First-principles data

Within r²SCAN, Ba4Zn3 (R-3m, #166) is found to have a resistivity times mean free path along worst axis of 23.6 ×10⁻¹⁶ Ω m² and a spin polarisation of current of -8 %.

Sc4Hf3TiN8 (R-3m, #166) was studied in r²SCAN, where its resistivity times mean free path along worst axis equals 12.9 ×10⁻¹⁶ Ω m².

CaYSc2Se4 (P2/m, #10) was studied in r²SCAN, where its resistivity times mean free path along worst axis equals 17.2 ×10⁻¹⁶ Ω m².

LiYPd2P2 (P-3m1) was studied in r²SCAN, where its resistivity times mean free path along worst axis equals 14.9 ×10⁻¹⁶ Ω m².

Cr3Rh2Ir3 (Immm) was studied in r²SCAN, where its resistivity times mean free path along worst axis equals 16.1 ×10⁻¹⁶ Ω m² and its spin polarisation of current equals 18 %.

Ag6(AsF6)F6 (R-3, #148) was studied in r²SCAN, where its resistivity times mean free path along worst axis equals 345 ×10⁻¹⁶ Ω m² and its spin polarisation of current equals -99 %.

Within r²SCAN, Sc3SiN2 (P63/mmc) is found to have a resistivity times mean free path along worst axis of 108 ×10⁻¹⁶ Ω m².

Sc3MgGa (Cmcm) was studied in r²SCAN, where its resistivity times mean free path along worst axis equals 33.4 ×10⁻¹⁶ Ω m² and its spin polarisation of current equals -10 %.

MnGa2AlSe6 (C2/c, #15) was studied in r²SCAN, where its resistivity times mean free path along worst axis equals 233 ×10⁻¹⁶ Ω m² and its spin polarisation of current equals 100 %.

FePd4Cu3 (C2/m, #12) was studied in r²SCAN, where its resistivity times mean free path along worst axis equals 15.1 ×10⁻¹⁶ Ω m² and its spin polarisation of current equals 44 %.

Within r²SCAN, YAu5 (Cm, #8) is found to have a resistivity times mean free path along worst axis of 20.5 ×10⁻¹⁶ Ω m².

Within r²SCAN, Ca2Pt2Si (C2/c, #15) is found to have a resistivity times mean free path along worst axis of 47.3 ×10⁻¹⁶ Ω m².